Crystal	Case	Functional	Remark	Result
tetragonal (P42/nmc) HfO<sub>2</sub> co-doped with 6.25 at.% Mg and 6.25 at.% Mo (cation basis)	zero stress, one Hf<sub>28</sub>Mg<sub>2</sub>Mo<sub>2</sub>O<sub>64</sub> special quasirandom structure (SQS)	HSE06 on r2SCAN+rVV10 geometries	not checked against measurements; the tetragonal cell is distorted, and is tetragonal only on average	theoretical band gap (counting any defect levels) 3.53 eV
antipolar orthorhombic (Pbca) HfO2 with Gd on 6.25% of the cation sites and compensating vacancies on 1.56% of the O sites	clamped to the polar phase's (111) plane at -1% biaxial strain, in its own lowest orientation, one quasi-random Hf30Gd2O63 cell	DFT (PBEsol)	not checked against measurements; 4f levels left out	theoretical band gap (counting any defect levels) 3.95 eV
rutile-type TiO<sub>2</sub>–ZrO<sub>2</sub> superlattice with (100) interfaces	alternating 7 and 1 cation planes, zero stress, space group P2	HSE06 on r2SCAN+rVV10 geometries	not checked against measurements; the rutile cell can't hold a distortion that may lower it	theoretical band gap 3.48 eV
anatase-based superlattice with TiO<sub>2</sub> and SiO<sub>2</sub> layers parallel to the (100) plane	3 and 1 cation planes in turn, stress-free, space group Pmma	DD-PBE0 on r2SCAN+rVV10 geometries	not checked against measurements	theoretical band gap 3.39 eV
anatase TiO<sub>2</sub> co-doped with 1 Ga and 1 Sb on Ti sites per 16 formula units	most stable of the arrangements considered, mechanically free, symmetry Pm	HSE06 on r2SCAN+rVV10 geometries	not checked against measurements	theoretical band gap 3.82 eV
polar o-Hf<sub>0.25</sub>Zr<sub>0.75</sub>O<sub>2</sub> with 12.5% of the cations replaced by Sc and 3.12% of the O sites left vacant as compensation	zero stress, one Zr<sub>21</sub>Hf<sub>7</sub>Sc<sub>4</sub>O<sub>62</sub> special quasirandom structure (SQS)	DFT (r2SCAN)	not checked against measurements	theoretical band gap (counting any defect levels) 4.10 eV
Pca2₁ HfO<sub>2</sub> with Y on 6.25% and Nb on 6.25% of the cation sites	in-plane lattice fixed to the polar phase's (001) plane at +2% biaxial strain, most stable orientation of this phase, one Hf<sub>28</sub>Y<sub>2</sub>Nb<sub>2</sub>O<sub>64</sub> special quasirandom structure	DFT (r2SCAN)	not checked against measurements	theoretical band gap (counting any defect levels) 3.61 eV
magnesium and titanium co-doped GaN, hexagonal BN-like polymorph with planarity enforced, 16.7% and 16.7% of cation sites respectively	film constrained in plane to the (0001) net of the wurtzite phase, equibiaxial strain 0%, alloy modeled by one Ga<sub>32</sub>Mg<sub>8</sub>Ti<sub>8</sub>N<sub>48</sub> SQS	DFT (PBEsol)	the same calculation in HSE06 missed its lab check	theoretical band gap (counting any defect levels) 1.06 eV
In-doped layered hexagonal GaN (8.33% of cation sites, layers held flat)	film constrained in plane to the (0001) net of the wurtzite phase, equibiaxial strain +3%, alloy modeled by one Ga<sub>44</sub>In<sub>4</sub>N<sub>48</sub> SQS	DFT (LDA)	the same calculation in HSE06 missed its lab check	theoretical band gap (counting any defect levels) 1.57 eV
PtSSe-on-SnS<sub>2</sub> bilayer, AbC AbC stacked, with the PtSSe layer ordered Se-Pt-S upward	stacking listed bottom to top, anions in uppercase, layers strained to a common in-plane lattice constant	rev-vdW-DF2	not checked against measurements	theoretical band gap 0.39 eV
BaTiO<sub>3</sub>-based perovskite alloy with 4 La on the Ba sublattice and 4 Al on the Ti sublattice per 8 formula units	one SQS, stress-free, space group Cc	HSE06 on r2SCAN+rVV10 geometries	not checked against measurements	theoretical band gap 3.72 eV
Pca2₁ ZrO<sub>2</sub> with Sr on 6.25% and W on 6.25% of the cation sites	σ = 0, Zr<sub>28</sub>Sr<sub>2</sub>W<sub>2</sub>O<sub>64</sub> SQS (one configuration), lowest path found for P reversal of 32 f.u., no constraint on the path	HSE06 on r2SCAN+rVV10 geometries	-	theoretical band gap (at the transition state) 4.10 eV
lithium and aluminum co-doped ZnO, hexagonal BN-like polymorph with planarity enforced, 8.33% and 8.33% of cation sites respectively	zero stress, one Zn<sub>40</sub>Li<sub>4</sub>Al<sub>4</sub>O<sub>48</sub> special quasirandom structure (SQS)	HSE06 on r2SCAN+rVV10 geometries	this method missed its lab check	theoretical band gap (counting any defect levels) 2.71 eV
wurtzite ZnS with Cd on 8.33% of the cation sites	stress-free, one quasi-random Zn44Cd4S48 cell	hybrid DFT (HSE06)	this method missed its lab check	theoretical band gap (counting any defect levels) 3.21 eV
Pca2₁ HfO<sub>2</sub> with Al on 6.25% and Ta on 6.25% of the cation sites	(001) film, -2% biaxial strain, Hf<sub>28</sub>Al<sub>2</sub>Ta<sub>2</sub>O<sub>64</sub> SQS cell, homogeneous polarization switching with polar and spacer layers interchanged	HSE06 on r2SCAN+rVV10 geometries	-	theoretical band gap (at the transition state) 5.43 eV
perovskite CaTiO3 with 1 Ce for Ti in 8 formula units	stress-free, space group P1	DD-PBE0 on r2SCAN+rVV10 geometries	not checked against measurements	theoretical band gap 4.10 eV